First-principles data

At the r2SCAN level, iron aluminum boride (Fe10AlB3) (Fm-3m, cubic) shows a formation energy E_f of the most favorable swap defect between two different elements of 0.56 eV.